Calculated properties

alpha-aluminum oxide, temperature: 300 / Boltzmann equation in PET-MAD, on a structure that the potential relaxed and DFT didn't / wave-like tunneling fraction of κL at 300 K from the Boltzmann transport equation with a machine learning potential 2.29 % / four-phonon scattering fraction for heat-carrying phonons at 300 K (BTE, MLIP) 3.9 % / phonon MFP at 50% of cumulative κL at 300 K from the Boltzmann transport equation with an MLIP 38.4 nm / lattice contribution to the a-axis thermal conductivity at 300 K (MLFF + BTE) 29.96 W/mK / lattice thermal conductivity along the b axis at 300 K from the Boltzmann transport equation with a machine-learning potential 29.96 W/mK / c-axis lattice thermal conductivity at 300 K from the Boltzmann transport equation with a machine-learned potential 33.92 W/mK; vs measured: thermal conductivity = 30 W/(m K) (corundum, in the basal plane, 298 K), thermal conductivity = 0.42 W/(cm K) (sapphire, single crystal, along c)
Ca2Ti3Ge4 (P21/c) / DFT-r2SCAN / D_calc 4.96 g cm⁻³ / atomisation energy per atom 4.43 eV atom⁻¹ / N(EF) 0.444 per eV per atom
ScTaN2 (P63/mmc) / DFT-r2SCAN / net magnetization 0.00 μB/atom
chalcopyrite zinc silicon arsenide, elements: As and Zn / DFT-r2SCAN / lowest As–Zn antisite pair formation energy 3.33 eV
ordered Ge0.125Si0.875 (I-42m) / r2SCAN+rVV10 / ΔEf 0.00 eV atom⁻¹
Pd9Zn9Si2 (P21/c) / DFT-PBEsol / D_calc 9.32 g cm⁻³ / ΔE vs. competing phases 57 meV atom⁻¹ / N(EF) 0.23 per eV per atom
BaBi2O6 (P-31m) / the study of doping limits (r2SCAN, against HSE06's band edges) / n-type dopability limit below the conduction-band minimum (CBM) -1.13 eV
CuCr2Cl6 (Cm) / DFT-r2SCAN / net magnetization 0.78 μB/atom
Ni3AuN (Pm-3m) / OFR2 / ΔEf -0.07 eV atom⁻¹
LaMo6Te8 (R-3), (01-12) surface / DFT-r2SCAN / WF 4.92 eV
ScTi3Sn7SbO16 (P1) / DFT-HSE06 / calculated minimum direct band gap 1.98 eV
Nb2MoB6 (P6/mmm) / DFT-r2SCAN / ΔEf -0.60 eV atom⁻¹
Ta3Ru8Al5 (Pm-3m), (110) surface / DFT-r2SCAN / surface formation energy 2.77 J/m^2
ScRhO3 (P21/c) / DFT-r2SCAN / net magnetization 0.00 μB/atom
RhPtSb2 (P-3m1) / DFT-r2SCAN / shear modulus of elasticity 46 GPa / modulus of elasticity in tension 125 GPa
Ni4GeO6 (Pmma) / r2SCAN+U / cell volume per atom 9.9 Å³/atom
ScTaO4 (scandium tantalate) (I41md) / DFT-r2SCAN / D_calc 6.76 g cm⁻³ / ΔE vs. competing phases 28 meV atom⁻¹ / atomisation energy per atom 7.34 eV atom⁻¹
Yb2ScTaO6 (R3) / a fit to the RPA's screening (on r2SCAN's bands) / reciprocal screening length 1.39 Å⁻¹
ScGe2 (Cmcm), (021) surface / DFT-r2SCAN / surface formation energy 1.14 J/m^2
chalcopyrite CuBSe2 / DFT-HSE06 / cell volume per atom 17.0 Å³/atom
Ru4ZnGa2Sn (P4/mmm) / r2SCAN+rVV10 / cell volume per atom 14.1 Å³/atom
ScTiCo2Si2 (P21/c) / DFT-r2SCAN / B0 146 GPa
Cs2CuAlCl6 (P-1) / DFT-HSE06 / calculated minimum direct band gap 4.86 eV / calculated E_gap with SO coupling 4.74 eV / D_calc 2.67 g cm⁻³ / ΔE vs. competing phases 10 meV atom⁻¹
Y5Ni8Rh4 (I-4m2) / DFT-PBEsol / cell volume per atom 16.0 Å³/atom
Cs2Cd3S4 (C2) / DFT-r2SCAN / cell volume per atom 29.8 Å³/atom
RhPtAs (Fm-3m), (331) surface / r2SCAN+rVV10 / surface formation energy 1.31 J/m^2
CsScTe2 (P63/mmc) / DFT-HSE06 / calculated minimum direct band gap 2.19 eV / calculated E_gap with SO coupling 1.26 eV
Tl2Ge2O5 (C2), carriers: electrons / DFT-HSE06 / smallest principal electron effective mass (HSE06) 0.91 m_e / effective mass m* of electrons along the axis of largest mass from the HSE06 hybrid functional 1.78 m_e / assured conduction-band density of states effective mass at the HSE06 level 1.19 m_e / HSE06 Fermi surface complexity factor for electrons 1.1 / assured electron Fermi-surface complexity factor Nv*K* at the HSE06 level 1.1 / HSE06 minimum direct CB1–CB2 splitting near the CBM 0.87 eV
Tl3Ba7F23 (P-3) / DFT-r2SCAN / net magnetization 0.00 μB/atom
CaSc2Te4 (Pnma) / DFT-HSE06 / calculated E_gap 1.11 eV
LiZr2Zn3 (R-3m) / DFT-r2SCAN / maximum local moment m_max 0.73 μ_B / magnetization 0.27 T / absolute spin polarisation at the Fermi level 25 % / energy advantage of parallel spin alignment over the best alternative arrangement 66 meV per magnetic atom
Ga7Te10 (R32) / DFT-HSE06 / calculated minimum direct band gap 1.62 eV / calculated E_gap with SO coupling 1.45 eV